formula  symmetry  functional  result
AsCdSbSn  R3m, rhombohedral  r²SCAN+rVV10  occupied Sb 5s band center relative to the Fermi level -9.60 eV; n(Sb 5p) per atom summed over filled states 3.5; occupied Sb 5p band center relative to the Fermi level -2.97 eV; n(As 4s) per atom summed over filled states 1.8; occupied As 4s band center relative to the Fermi level -10.79 eV; n(As 4p) per atom summed over filled states 4.2
Br₂I₂MgNa₂  Cmmm, orthorhombic  r²SCAN+rVV10  zz component of the Na electric-field-gradient tensor in its principal axis system 0.187 ×10²¹ V/m²; (Vxx − Vyy)/Vzz at the Na site 0.91; magnitude of the Na quadrupole coupling constant 0.471 MHz; highest NQR transition frequency for Na 0.266 MHz; zz component of the Mg electric-field-gradient tensor in its principal axis system -0.086 ×10²¹ V/m²; (Vxx − Vyy)/Vzz at the Mg site 0.23
Mo3Se2S4  P3m1  hybrid DFT (HSE06)  calculated minimum direct energy gap 1.19 eV; calculated band gap with SOC 1.15 eV
NiRu3Sb8  P2/m  DFT (r2SCAN)  Drude plasma frequency 2.16 eV; vF,rms 3.86 ×10⁵ m/s; λ × ρ0 49.2 ×10⁻¹⁶ Ω m²; minimum plasma energy ħω_p 1.26 eV; maximum plasma frequency 3.12 eV; resistivity–mean free path product along the best axis 30.1 ×10⁻¹⁶ Ω m²